Computed values

At the DFT-PBEsol level, ilmenite CdSnO3 (R-3) (-1.2% uniaxial strain along [1-100]) shows an energy relative to the unstrained cell of 0.980 meV/atom and a uniaxial stress, positive in tension of -2.003 GPa.
According to PET-OMAD-S+D3(BJ) (machine-learned potential), SnPtS₄ (P3m1) (-2% (0001) biaxial strain) (remark: doubtful: it relaxed to a cell whose proportions differ from the given one's by over 8%) has an energy relative to the unstrained cell of 8.841 meV/atom and a mean in-plane stress, positive in tension of -3.817 GPa.
At the DFT (r2SCAN) level, Co₄RhNiAl₆ (Imm2) (ε_[001] = +0.5%, uniaxial) (remark: doubtful) shows an energy relative to the unstrained cell of 0.213 meV/atom and a uniaxial stress, positive in tension of 1.362 GPa.
At the SevenNet-l3i5 (machine-learned potential) level, Fe₃Co₃Ni (I4mm) (+1.2% (110) biaxial strain) (remark: doubtful: it relaxed to a cell whose proportions differ from the given one's by over 8%) shows an energy relative to the unstrained cell of 3.396 meV/atom and a mean in-plane stress, positive in tension of 3.871 GPa.
At the DFT (r2SCAN) level, Ag₂Al₂S₃Te (C2) (ε = +1.6% along [001], all other strain components zero) shows an energy relative to the unstrained cell of 1.476 meV/atom and a uniaxial stress, positive in tension of 1.301 GPa.
According to r²SCAN+D3(BJ), C₂H₄S₂ (Pna2₁) (+2.25% [010]/[100] shear strain) (remark: doubtful: the cell may not be fully relaxed) has an energy relative to the unstrained cell of 0.038 meV/atom.
According to DFT (r2SCAN), RbGaHf₂O₆ (P4/mmm) (+4.5% (110) biaxial strain) (remark: doubtful: two programs disagree under PBEsol) has an energy relative to the unstrained cell of 53.05 meV/atom.
According to DFT (r2SCAN), Pb₂CdS₃ (I4/mmm) (+1.5% (110) biaxial strain) has an energy relative to the unstrained cell of 3.951 meV/atom and a mean in-plane stress, positive in tension of 1.577 GPa.
According to DFT-PBEsol, CaNb₂S₆ (C2/m) (ε_[100] = -2%, uniaxial) has an energy relative to the unstrained cell of 1.241 meV/atom and a uniaxial stress, positive in tension of -0.782 GPa.
At the PET-OMAD-S+D3(BJ) (machine-learned potential) level, InGa2TeSe2 (P3m1) (+2% biaxial strain in the (0001) plane, other dimensions held) shows an energy relative to the unstrained cell of 6.500 meV/atom and a mean in-plane stress, positive in tension of 1.904 GPa.
According to rev-vdW-DF2, SnGeSeTe (Pm) (+1.5% (001) biaxial strain) has an energy relative to the unstrained cell of 2.522 meV/atom and a mean in-plane stress, positive in tension of 0.998 GPa.
At the DFT (r2SCAN) level, CaV2O6 (C2/m) (+2.4% biaxial strain in the (001) plane, other dimensions held) shows an energy relative to the unstrained cell of 5.130 meV/atom and a mean in-plane stress, positive in tension of 2.708 GPa.
At the MACE-MPA-0 (machine-learned potential) level, SrCa7Ni4 (P1) (+3% biaxial strain in the (100) plane) shows an energy relative to the unstrained cell of 6.288 meV/atom and a mean in-plane stress, positive in tension of 1.028 GPa.
According to PET-OMAD-S (machine-learned potential), HfZr₅C₆ (C2/m) (+2.25% (100) biaxial strain) has an energy relative to the unstrained cell of 16.76 meV/atom and a mean in-plane stress, positive in tension of 9.661 GPa.
According to PET-OMAD-S+D3(BJ) (machine-learned potential), BaIn₂O₄ (R3̄m) (+5.4% [11̄00]/[112̄0] shear strain) has an energy relative to the unstrained cell of 2.365 meV/atom and a shear stress of 0.862 GPa.
According to PET-OMat-S (machine-learned potential), La₂BiTe (Cmme) (+0.75% (001) biaxial strain) has an energy relative to the unstrained cell of 1.033 meV/atom and a mean in-plane stress, positive in tension of 0.607 GPa.